r²SCAN gives Rb3K5Pd4S4Se4 [P1] a mean interatomic distance between potassium and its 11 nearest neighbouring atoms of 3.487 Å.